Ti2RuSi2 (space group P4/mbm, no. 127) was studied in HSE, where its electronic density of states near the Fermi level (within about 0.2 eV) equals 0.375 states/eV per atom. VCr3B2 (space group Fmm2, no. 42) was studied in HSE, where its computed Eg equals 0.00 eV. Ba3Se2Te (space group P-3m1, no. 164) was studied in DFT-LDA, where its elastic stiffness coefficient c13 equals 31.59 GPa, its elastic stiffness coefficient c33 equals 59.54 GPa, its elastic stiffness coefficient c44 equals 33.35 GPa, its Poisson's ratio (Voigt–Reuss–Hill average) equals 0.269, its polycrystalline longitudinal sound velocity equals 3.635 km/s and its polycrystalline transverse sound velocity equals 2.044 km/s. Ti4AlBi (space group C2/m, no. 12) was studied in revTPSS, where its electronic density of states near the Fermi level (within about 0.4 eV) equals 0.896 states/eV per atom. Within HSE, La3CoSn (space group Pm-3m, no. 221) (+1.6% isotropic strain within the (111) plane) (remark: without LO-TO splitting) is found to have a highest-frequency Γ mode without LO–TO splitting of 122 cm-1. Within PET-MAD-S 1.6 (machine-learned potential), ZrTiZn (space group I4mm, no. 107) is found to have a wavenumber of the lowest-lying optical phonon at the Brillouin zone centre (negative if imaginary) of 159.4 cm-1. Within HSE, Ni3InAl2 (space group P4/mmm, no. 123) is found to have a computed Eg of 0.00 eV. Within HSE, Hf2AlSiGe (space group Imm2, no. 44) is found to have an average volume per atom of 17.2 Å^3/atom.